Sn5P6O24 in R-3
functional: r2SCAN
remark: has imaginary modes
electronic dielectric constant: 2.93
real part of the refractive index: 1.71
birefringence: 0.030
below-bandgap Fresnel reflectance: 0.069
electronic part of the polarisability (αel): 43.8 Å³ per formula unit
highest infrared-active longitudinal optical mode frequency: 1250 cm^-1

Ti3Cr2La2Ba3O15 in Cmmm
functional: r2SCAN+U and HSE06
remark: has imaginary modes
electronic dielectric constant: 5.26
real part of the refractive index: 2.29
birefringence: 0.021
below-bandgap Fresnel reflectance: 0.154
electronic part of the polarisability (αel): 43.2 Å³ per formula unit
highest infrared-active longitudinal optical mode frequency: 756 cm^-1

RbHf2(PO4)3 in R-3c
functional: HSE06
electronic dielectric constant: 2.70
real part of the refractive index: 1.64
birefringence: 0.028
below-bandgap Fresnel reflectance: 0.059
electronic part of the polarisability (αel): 22.8 Å³ per formula unit

MoZr2O6 in P-1
functional: r2SCAN+U and HSE06
electronic dielectric constant: 5.64
phonon contribution to the static permittivity: 16.7
real part of the refractive index: 2.38
birefringence: 0.355
below-bandgap Fresnel reflectance: 0.166
electronic part of the polarisability (αel): 14.8 Å³ per formula unit

MgNb4O10 in P1
functional: HSE06
electronic dielectric constant: 6.55
real part of the refractive index: 2.56
birefringence: 0.516
below-bandgap Fresnel reflectance: 0.192
electronic part of the polarisability (αel): 27.5 Å³ per formula unit

barium trifluoromethanesulfonate in C2/c
functional: HSE06
electronic dielectric constant: 2.20
real part of the refractive index: 1.48
birefringence: 0.028
below-bandgap Fresnel reflectance: 0.038
electronic part of the polarisability (αel): 15.8 Å³ per formula unit

NiMgCaH4 in P2_13
functional: r2SCAN
electronic dielectric constant: 6.48
phonon contribution to the static permittivity: 17.0
real part of the refractive index: 2.55
birefringence: 0.000
below-bandgap Fresnel reflectance: 0.190
electronic part of the polarisability (αel): 11.6 Å³ per formula unit

Ag3InF8 in P1
functional: PBEsol+U
electronic dielectric constant: 3.18
phonon contribution to the static permittivity: 2.51
real part of the refractive index: 1.78
birefringence: 0.314
below-bandgap Fresnel reflectance: 0.079
electronic part of the polarisability (αel): 21.4 Å³ per formula unit

AlTlBr4 in P2/c
functional: HSE06
electronic dielectric constant: 3.32
real part of the refractive index: 1.82
birefringence: 0.032
below-bandgap Fresnel reflectance: 0.085
electronic part of the polarisability (αel): 20.7 Å³ per formula unit

SnBi3Ag3S8 in R-3m
functional: HSE06
electronic dielectric constant: 11.3
real part of the refractive index: 3.36
birefringence: 0.587
below-bandgap Fresnel reflectance: 0.293
electronic part of the polarisability (αel): 64.5 Å³ per formula unit

PdP2O6 in Pmna
functional: HSE06
electronic dielectric constant: 2.83
real part of the refractive index: 1.68
birefringence: 0.196
below-bandgap Fresnel reflectance: 0.065
electronic part of the polarisability (αel): 11.0 Å³ per formula unit

ZrCoSbO6 in P4_2nm
functional: HSE06
electronic dielectric constant: 4.92
real part of the refractive index: 2.22
birefringence: 0.060
below-bandgap Fresnel reflectance: 0.143
electronic part of the polarisability (αel): 14.1 Å³ per formula unit